Calculated properties

With HSE, we obtain for MgZn2S2Te [Imm2] (-2.4% [100] uniaxial strain) a computed E_g^dir of 2.110 eV.